Simulation summary

Compound	Symmetry	Case	Method	Remark	Result
TbNi4In	F-43m, No. 216	(100) facet	RPBE	on (100), nearest to Ni	barrier to splitting gaseous CO in RPBE 0.10 eV; barrier to splitting adsorbed CO in RPBE 1.74 eV; transition-state energy for splitting CO in RPBE 0.10 eV; energy of CO's fragments side by side in RPBE -0.92 eV
SmNi4Sn	Cmmm, No. 65	(010) facet	RPBE	-	barrier to splitting gaseous CO in RPBE 0.81 eV; barrier to splitting adsorbed CO in RPBE 2.46 eV; transition-state energy for splitting CO in RPBE 0.81 eV; adsorption energy of whole CO in RPBE -1.65 eV; energy of CO's fragments side by side in RPBE -1.12 eV
NdNiRuAs2	P4/nmm, No. 129	(112) facet	RPBE	-	barrier to splitting gaseous CO in RPBE 0.36 eV; barrier to splitting adsorbed CO in RPBE 2.67 eV; transition-state energy for splitting CO in RPBE 0.36 eV; adsorption energy of whole CO in RPBE -2.31 eV